DFT results

CsRb2TcO4 (#121) | MACE-MPA-0 (machine-learned potential) | G_VRH 6.13 GPa | Hill-averaged Young's modulus 16.90 GPa | C11 51.98 GPa | C12 17.38 GPa | C13 18.34 GPa | C33 20.65 GPa